| formula | system | functional | remark | isotropic HFCC for lanthanum-139 [MHz] | ¹³⁹La dipolar hyperfine term A_dip (A∥ = A_iso + 2A_dip) [MHz] |
|---|---|---|---|---|---|
| hexagonal La₂O₃ | oxygen divacancy (V_O–V_O), charge -3, spin 3/2, on the O site with 4 La at a mean 2.39 Å and the O site with 4 La at a mean 2.39 Å, about C2h symmetry, nucleus: La with 5 O at 2.40 to 2.90 Å, with the most spin, mean of 2 alike | HSE06 | hardly checked against measurements for such a metal; the ground state is unsure; the orbital term is left out, and may be large; the isotropic part lacks core polarization | 135 | 5.64 |